DFT results

When the (110) facet of RhTaO4 [#109] (top layer 2 O, then RhTa, from the bulk band edges) is calculated with hybrid DFT (HSE06), the electron affinity χ is 5.05 eV.
When the (112) surface of Sr2ZnF6 [Cmce] (ending in SrF (out of SrF2) over F, ZnF2, F, SrF2 and F, from the bulk band edges) is calculated with hybrid DFT (HSE06), the electron affinity χ is 1.27 eV.
When the (100) facet of Ba6ZrO8 [#225] (top layer O, then Ba4O2, from the bulk band edges) is calculated with hybrid DFT (HSE06), the electron affinity χ is 0.03 eV.
We ran hybrid DFT (HSE06) on the (100) facet of α-lanthanum sesquisulfide (top layer S, then S and LaS, from the bulk band edges) and found that its electron affinity χ is 4.67 eV.
We ran DFT (r2SCAN) on the (104) facet of Ir4Ge5 [#116] (top layer 2 Ge, then Ge, from the bulk band edges) and found that its electron affinity χ is 4.36 eV.
When the (010) facet of Sr2Pt(OH)8 [#14] (top layer H, then O, from the bulk band edges) is calculated with hybrid DFT (HSE06), the electron affinity χ is 1.40 eV.
We ran hybrid DFT (HSE06) on the (001) surface of La2Zn2SbAsO2 [P4mm] (ending in half a plane of Sb over 2 Zn, from the bulk band edges) and found that its electron affinity χ is 4.39 eV.
We ran DFT (r2SCAN) on the (001) facet of Na2SrMg(PO4)2 [#15] (top layer half a plane of Sr, then O, from the bulk band edges) and found that its electron affinity χ is -0.13 eV.
We ran hybrid DFT (HSE06) on the (100) facet of CdZn3Se4 [#115] (top layer Zn2Se2, then CdZnSe2, from the bulk band edges) and found that its electron affinity χ is 4.17 eV.
We ran hybrid DFT (HSE06) on the (100) facet of potassium metavanadate [#57] (top layer O, then O, V and O, from the bulk band edges) and found that its electron affinity χ is 5.03 eV.
We ran hybrid DFT (HSE06) on the (010) facet of BiMnO(AsO4) [#2] (top layer half a plane of O, then half a plane of Bi, half a plane of Bi, half a plane of O and O, from the bulk band edges) and found that its electron affinity χ is 1.61 eV.
We ran hybrid DFT (HSE06) on the (111) facet of CuMnVO4 [#63] (top layer half a plane of Mn, then O, from the bulk band edges) and found that its electron affinity χ is 3.79 eV.
We ran hybrid DFT (HSE06) on the (100) facet of HfSnO4 [#65] (top layer O, then HfSnO2, from the bulk band edges) and found that its electron affinity χ is 4.54 eV.
We ran DFT (r2SCAN) on the (110) facet of RuSeS [#198] (top layer S, then Ru2SeS, from the bulk band edges) and found that its electron affinity χ is 4.82 eV.
We ran DFT (r2SCAN) on the (010) facet of SrCaCu(PO4)2 [#2] (top layer O (out of SrO), then PO (out of CaPO2), O, CaO (out of CaPO2), O, Sr (out of SrO) and Cu, from the bulk band edges) and found that its electron affinity χ is 6.90 eV.
When the (001) facet of gadolinium oxyorthosilicate [#15] (top layer Gd, then O, from the bulk band edges) is calculated with hybrid DFT (HSE06), the electron affinity χ is 0.05 eV.
When the (001) facet of Mg4VO5 [#87] (top layer Mg4VO5, then Mg4VO5, from the bulk band edges) is calculated with r2SCAN+U, the electron affinity χ is -0.14 eV.
When the (101) surface of Mg4MnO5 [C2/m] (ending in Mg4MnO5 over Mg4MnO5, from the bulk band edges) is calculated with hybrid DFT (HSE06), the electron affinity χ is 0.18 eV.
When the (011) facet of La4Ga2O9 [#14] (top layer O, then O and 2 Ga, from the bulk band edges) is calculated with DFT (r2SCAN), the electron affinity χ is 1.39 eV.
When the (40-1) surface of AgCuZrTe3 [C2/m] (ending in Te over Cu and Te, from the bulk band edges) is calculated with hybrid DFT (HSE06), the electron affinity χ is 4.37 eV.
We ran r2SCAN+rVV10 on the (0001) facet of trigonal GST124 (top layer Te, then Sb, from the bulk band edges) and found that its electron affinity χ is 4.25 eV.
We ran hybrid DFT (HSE06) on the (110) facet of chalcopyrite copper gallium disulfide (top layer CuGaS2, then CuGaS2, from the bulk band edges) and found that its electron affinity χ is 3.85 eV.
We ran r2SCAN+U on the (001) facet of SrCaCrF7 [#62] (top layer Ca, then 2 F, from the bulk band edges) and found that its electron affinity χ is 1.14 eV.
When the (100) facet of FeCr2Se4 [#12] (top layer Cr, then Se, from the bulk band edges) is calculated with DFT (r2SCAN), the electron affinity χ is 5.60 eV.
When the (010) facet of Ba(OH)2·H2O [#26] (top layer OH, then 2 H, from the bulk band edges) is calculated with hybrid DFT (HSE06), the electron affinity χ is 0.44 eV.
We ran hybrid DFT (HSE06) on the (010) facet of Zn2AlO2N [#36] (top layer AlN, then Zn2O2, from the bulk band edges) and found that its electron affinity χ is 3.57 eV.
We ran hybrid DFT (HSE06) on the (110) facet of Mg3ZnO4 [#215] (top layer MgZnO2, then Mg2O2, from the bulk band edges) and found that its electron affinity χ is 2.66 eV.
When the (100) facet of potassium sulphamate [#57] (top layer K, then N, from the bulk band edges) is calculated with hybrid DFT (HSE06), the electron affinity χ is -0.19 eV.
When the (11-20) surface of Mg4CdTe5 [P3m1] (ending in Mg4CdTe5 over Mg4CdTe5, from the bulk band edges) is calculated with hybrid DFT (HSE06), the electron affinity χ is 3.49 eV.
When the (110) facet of MgZn2S3 [#36] (top layer Zn2S2, then MgZnS2, from the bulk band edges) is calculated with DFT (r2SCAN), the electron affinity χ is 3.33 eV.
We ran DFT (r2SCAN) on the (110) facet of MgZn3S4 [#121] (top layer MgZnS2, then Zn2S2, from the bulk band edges) and found that its electron affinity χ is 3.25 eV.
When the (110) facet of Sr2ZrTiO6 [#87] (top layer O, then ZrTiO2, from the bulk band edges) is calculated with hybrid DFT (HSE06), the electron affinity χ is 2.63 eV.